{"compound": "Hf5 O24 Sn7", "space_group": "Pmmm", "method": "r²SCAN+rVV10", "bulk modulus [GPa]": 220}
{"compound": "Ba4 O24 Sr4 Ta1 W3 Zn4", "space_group": "P4̄3m", "method": "r2SCAN", "volume per atom [Å³/atom]": 13.0}